Calculations on Ca on the In site (Ca<sub>In</sub>) in InP with DD-RSH-CAM yield a distance from the Ca atom to its nearest neighbour, P (charge 0) of 2.70 Å, a displacement of the Ca atom from the lattice site (charge 0) of 0.45 Å, a distance from the Ca atom to its nearest neighbour, P (charge -1) of 2.66 Å and a displacement of the Ca atom from the lattice site (charge -1) of 0.14 Å.